DFT results

[hybrid DFT (HSE06)] cubic IrSbTe (P2₁3, cubic): electron effective mass = 0.84 mₑ
[vdW-DF-cx] RbK5P2 (P3m1) (remark: doubtful: the gap is so narrow that the bands may be inverted): electron effective mass = 0.12 mₑ
[rVV10] monoclinic Bi₂Sb₄Se₃Te₆ (Cm, monoclinic), two-dimensional (2D) nanosheet, layer number N = 1: electron effective mass = 0.10 mₑ
[DFT-LDA] monoclinic N₂S₃Cl₂ (P2₁, monoclinic): electron effective mass = 1.42 mₑ
[hybrid DFT (HSE06)] ZnCdIn2Ga2Se4Te4 (C2): electron effective mass = 0.17 mₑ
[DFT (r2SCAN)] Mg2Cd2S3Te (R3m): electron effective mass = 0.21 mₑ
[DFT (PBEsol)] YScCu2O2Te2 (P4mm): electron effective mass = 1.19 mₑ
[DFT (r2SCAN)] rhombohedral CsRb₂Au₃As₂ (R-3m, rhombohedral) (remark: doubtful): electron effective mass = 0.35 mₑ